Simulation summary

Calculations on Ti<sub>2</sub>Ge<sub>3</sub>Si (#20) (600 K) with DFT (r2SCAN) yield a size of cubic forces relative to harmonic forces in per cent for classical thermal motion of 21, a four-phonon share of heat-carrying phonon scattering in per cent of 7 and a percent of lattice heat conduction due to interband phonon tunneling of 7. Calculations on GaSb<sub>3</sub>(PO<sub>4</sub>)<sub>6</sub> (#146) with DFT (r2SCAN) (remark: signs depend on the cell's orientation) yield a piezoelectric matrix element d<sub>11</sub> (strain-charge form) of 0.1 pC/N, a piezoelectric matrix element d<sub>14</sub> (strain-charge form) of 0.0 pC/N, a piezoelectric matrix element d<sub>15</sub> (strain-charge form) of -0.6 pC/N, a piezoelectric matrix element d<sub>22</sub> (strain-charge form) of -0.1 pC/N, a piezoelectric matrix element d<sub>31</sub> (strain-charge form) of -0.2 pC/N and a piezoelectric matrix element d<sub>33</sub> (strain-charge form) of -0.4 pC/N. Calculations on Ag<sub>2</sub>InGaTe<sub>2</sub>Se<sub>2</sub> (#5) with r2SCAN + spin-orbit coupling (remark: The undoped crystal's own electrons and holes change the coefficient by 10 μV/K or more up to 10¹⁸ per cm³ at 600 K and up to 10¹⁹ at 900 K, and the second set's often at heavier doping and lower temperature too. Those values, of which some even have their sign reversed, hang on the gap, and on giving electrons and holes the same relaxation time. r2SCAN usually makes a gap too narrow. HSE06 gives these bands a gap of 0.99 eV) yield a Seebeck coefficient S (undoped, DOS scattering, 300 K) of -907 μV K⁻¹, a Seebeck coefficient S (undoped, DOS scattering, 600 K) of -447 μV K⁻¹ and a Seebeck coefficient S (undoped, DOS scattering, 900 K) of -287 μV K⁻¹. With DFT (r2SCAN), we obtain for ScTi<sub>2</sub>N<sub>2</sub> (#71) a relative change in cell parameter a (%) for a relative volume change of 1% of 0.31, a Δb/b (%) per 1% ΔV/V of 0.23 and a percentage lattice strain Δc/c at 1% volume dilatation of 0.46. With DFT (r2SCAN), we obtain for BaZn<sub>2</sub>Ti<sub>2</sub>O<sub>7</sub> (#44) a single-crystal elastic constant C11 of 208 GPa, a single-crystal elastic constant C12 of 161 GPa, a single-crystal elastic constant C13 of 80.2 GPa, a single-crystal elastic constant C22 of 177 GPa, a single-crystal elastic constant C23 of 98.1 GPa and a single-crystal elastic constant C33 of 90.9 GPa. With r2SCAN + spin-orbit coupling, we obtain for free holes in CuInGeSe<sub>4</sub> (#82) (remark: The undoped crystal's own electrons and holes change the coefficient by 10 μV/K or more up to 10¹⁸ per cm³ at 900 K, and the second set's often at heavier doping and lower temperature too. Those values hang on the gap, and on giving electrons and holes the same relaxation time. r2SCAN usually makes a gap too narrow. HSE06 gives these bands a gap of 1.64 eV) a Seebeck coefficient at 600 K and a carrier concentration of 1e+18 cm⁻³ of 680 μV K⁻¹, a Seebeck coefficient at 600 K and a carrier concentration of 1e+19 cm⁻³ of 484 μV K⁻¹, a Seebeck coefficient at 600 K and a carrier concentration of 1e+20 cm⁻³ of 299 μV K⁻¹ and a Seebeck coefficient at 600 K and a carrier concentration of 1e+21 cm⁻³ of 148 μV K⁻¹. Calculations on RhGeTe<sub>3</sub> (#148) (300 K) with r2SCAN+rVV10 yield a median mean free path of heat-carrying phonons of 180 nm, a median heat-carrier speed of 2.3 km s⁻¹ and a median heat-carrier lifetime of 78 ps. Calculations on 2H-tungsten ditelluride with r2SCAN + spin-orbit coupling (remark: The undoped crystal's own electrons and holes change the coefficient by 10 μV/K or more up to 10¹⁹ per cm³ at 900 K, and the second set's often at heavier doping and lower temperature too. Those values hang on the gap, and on giving electrons and holes the same relaxation time. r2SCAN usually makes a gap too narrow. HSE06 gives these bands a gap of 0.98 eV) yield a thermoelectric power of the undoped crystal parallel to the a axis at 600 K of -39 μV K⁻¹, a thermoelectric power of the undoped crystal parallel to the a axis at 900 K of -77 μV K⁻¹, an intrinsic Seebeck coefficient along the c axis at 600 K of -574 μV K⁻¹ and an intrinsic Seebeck coefficient along the c axis at 900 K of -361 μV K⁻¹.